Simulation summary

[r2SCAN+rVV10] As2CdO8Th in I-4m2, #119, (100) face: VBM depth below vacuum (semi-local functional) = 8.08 eV, χ (semilocal DFT) = 4.14 eV
[r2SCAN+rVV10] LaNiO6Sb in P312, #149, (2-1-12) face: VBM depth below vacuum (semi-local functional) = 6.94 eV, χ (semilocal DFT) = 5.23 eV
[r2SCAN+rVV10] Ac3KP2Te2 in R-3m, #166, (0001) face: VBM depth below vacuum (semi-local functional) = 2.46 eV, χ (semilocal DFT) = 1.61 eV
[r2SCAN+rVV10] BrO3Re in Pmn2_1, #31, (010) face: VBM depth below vacuum (semi-local functional) = 7.79 eV, χ (semilocal DFT) = 6.44 eV
[r2SCAN+rVV10] Cl2O8Pb3V2 in P2/c, #13, (100) face: VBM depth below vacuum (semi-local functional) = 7.48 eV, χ (semilocal DFT) = 6.20 eV
[r2SCAN+rVV10] Au3LaO6 in C2/m, #12, (001) face: VBM depth below vacuum (semi-local functional) = 5.85 eV, χ (semilocal DFT) = 4.55 eV
[r2SCAN+rVV10] yttrium lithium fluoride (LiYF4) in I4_1/a, #88, (112) face, against: GaAs: VBM depth below vacuum (semi-local functional) = 9.48 eV, χ (semilocal DFT) = 0.59 eV
[r2SCAN+rVV10] Br2CdF2K2 in I4/mmm, #139, (001) face: VBM depth below vacuum (semi-local functional) = 7.19 eV, χ (semilocal DFT) = 3.33 eV